Calculated properties

[PBE] TlMgH3 (Pm-3m) (remark: doubtful): static permittivity = 91.6
[PBE] Zn2SSe (P3m1), +3% biaxial strain in the (0001) plane: static permittivity = 10.8